DFT results

asymmetric 52.2° Σ75 CSL boundary (3 -4 0)/(2 -11 10) decorated with fluorine in RuAl (structure type CsCl), lowest-lying configuration found, 3.0 solute atoms nm⁻² by PBEsol (remark: not checked against measurements; the solute changed the boundary's structure; counted from an added atom in the bulk, though it's lower there on a host's site) -> segregation energy from an interstitial site in bulk RuAl (negative if bound) (mean per solute atom) -3.69 eV